{"compound": "cubic Na3SbSe4", "method": "DFT-PBE", "double refraction (ne − no)": 0.000}